When NbSBr3 (C2) is calculated with r2SCAN+rVV10, the mass density is 4.09 g cm⁻³, the formation energy ΔE$_{cp}$ relative to the most competing phases is 67 meV/atom and the cohesive energy per atom is 3.84 eV per atom. When monoclinic Bi$_{2}$AuGeSe$_{5}$ (No. 10) is calculated with r2SCAN, of the electrons alone, at long wavelengths, the Δn is 1.298 and the refr. index is 4.327.